{"compound": "Cu2Sn3", "space_group": "P63/mmc", "system": "(0001) surface plane, 12.6 Å slab", "method": "BEEF-vdW", "surface energy γ [J/m^2]": 0.59}
{"compound": "Fe4GaAl3", "space_group": "Pmmm", "method": "DFT (PBEsol)", "electronic DOS in a window of about ±0.4 eV centered on the Fermi energy [states/eV per atom]": 1.101, "spin polarization near the Fermi level [%]": -57.48, "largest single-site spin moment (m_max) [Bohr magnetons]": 0.988}
{"compound": "Cr2Ni13", "space_group": "P-1", "system": "neutral point defect V(Ni) (site 7 of 7), supercell of 30 atoms, under nickel-rich conditions", "method": "hybrid DFT (HSE06)", "remark": "doubtful: it includes the strain energy of another functional's geometry", "E_f [eV]": -9.70}
{"compound": "Nb4B2SnGe", "space_group": "P-6m2", "method": "PET-OMat-S (machine-learned potential)", "minimum optical phonon frequency ω_min at the Γ point (imaginary modes negative) [1/cm]": 88.70}